{"compound": "Ruddlesden-Popper barium orthostannate", "space_group": "I4/mmm", "measured": "Ba2SnO4 (I4/mmm): density = 6.4 g/cm³ (nanostructure, experimental, nanocrystalline powder, hydrostatic in toluene)", "method": "DFT (r2SCAN)", "density [g/cm³]": 6.54, "energy above competing phases [meV/atom]": -31}
{"compound": "Rb2MnH3P2O8F2", "space_group": "P21", "method": "r2SCAN+U", "density [g/cm³]": 3.34, "energy above competing phases [meV/atom]": -9}
{"compound": "V2GaO4", "space_group": "I41/amd", "method": "r2SCAN+U", "density [g/cm³]": 5.32, "energy above competing phases [meV/atom]": -44, "states at Fermi level [per eV per atom]": 0.13}
{"compound": "B-type yttria", "measured": "density = 5.41 g/cm³ (monoclinic, theoretical (X-ray) density); Y2O3 (cubic, Ia-3): cohesive energy = 7.2726 eV per atom (0 K)", "method": "DFT (r2SCAN)", "density [g/cm³]": 5.45, "energy above competing phases [meV/atom]": 34, "cohesive energy [eV/atom]": 7.19}
{"compound": "Ga2Nb3C", "space_group": "P4132", "method": "DFT (r2SCAN)", "density [g/cm³]": 8.13, "energy above competing phases [meV/atom]": 30, "cohesive energy [eV/atom]": 5.95, "states at Fermi level [per eV per atom]": 0.26}
{"compound": "ZnBe3Se4", "space_group": "P-43m", "method": "DFT (r2SCAN)", "density [g/cm³]": 4.57, "energy above competing phases [meV/atom]": 25, "cohesive energy [eV/atom]": 3.76}
{"compound": "Li4B2O5", "space_group": "C2/c", "method": "DFT (r2SCAN)", "density [g/cm³]": 2.22, "energy above competing phases [meV/atom]": 41, "cohesive energy [eV/atom]": 5.42}
{"compound": "CdP2", "space_group": "I4122", "measured": "CdP2 (tetragonal): density = 4.19 g/cm³", "method": "r2SCAN+rVV10", "density [g/cm³]": 4.38, "cohesive energy [eV/atom]": 2.97}
{"compound": "Al2Y4O", "space_group": "I4/mmm", "method": "DFT (r2SCAN)", "density [g/cm³]": 4.19, "energy above competing phases [meV/atom]": 81, "cohesive energy [eV/atom]": 4.91, "states at Fermi level [per eV per atom]": 0.33}
{"compound": "Mn2CuO6", "space_group": "P-31m", "method": "r2SCAN+U+rVV10", "density [g/cm³]": 5.32, "energy above competing phases [meV/atom]": 150, "states at Fermi level [per eV per atom]": 0.40}
{"compound": "Fe5B6", "space_group": "Cmmm", "method": "DFT (r2SCAN)", "density [g/cm³]": 6.62, "energy above competing phases [meV/atom]": 53, "cohesive energy [eV/atom]": 5.67, "states at Fermi level [per eV per atom]": 0.47}
{"compound": "Cu2GeTeSe2", "space_group": "Imm2", "method": "DFT (r2SCAN)", "density [g/cm³]": 5.79, "energy above competing phases [meV/atom]": 11, "cohesive energy [eV/atom]": 3.40}
{"compound": "ZrGeSb", "space_group": "P4/nmm", "method": "DFT (r2SCAN)", "density [g/cm³]": 7.46, "energy above competing phases [meV/atom]": 3, "cohesive energy [eV/atom]": 4.68, "states at Fermi level [per eV per atom]": 0.32}
{"compound": "Ag3F5", "space_group": "P21/m", "method": "DFT (r2SCAN)", "density [g/cm³]": 6.10, "energy above competing phases [meV/atom]": 32, "cohesive energy [eV/atom]": 2.87}
{"compound": "MnF2 (manganese difluoride)", "space_group": "Fm-3m", "measured": "MnF2 (rutile, P42/mnm): density = 3.922 g/cm³ (298 K, X-ray density)", "method": "r2SCAN+U", "density [g/cm³]": 4.46, "energy above competing phases [meV/atom]": 27}
{"compound": "InTi2N MAX phase", "system": "no spin", "measured": "InTi2N (hexagonal, P63/mmc): density = 6.54 g/cm³ (X-ray density)", "method": "DFT (r2SCAN)", "density [g/cm³]": 6.52, "cohesive energy [eV/atom]": 5.35, "states at Fermi level [per eV per atom]": 0.543}